| compound | space group | functional | compression modulus [GPa] |
|---|---|---|---|
| GaO3Sc | P63cm | r2SCAN meta-GGA | 198 |
| MoNiSi2 | Pmn21 | PET-OMat-S (machine-learned potential) | 190 |
| O5SbTa | Pm | DFT-LDA | 189 |
| ordered Zn0.5Hg0.5S0.75Se0.25 | R3m | Stillinger-Weber (force field) | 78 |
| AgH2Li | R-3m | PBE+D3 | 36 |
| CO6Si2 | C2 | DFT (PBEsol) | 81 |
| ordered In0.5Sc0.5N | R3m | PET-OMat-S (machine-learned potential) | 129 |
| NbSiC2 | P3m1 | SevenNet-0 (machine-learned potential) | 191 |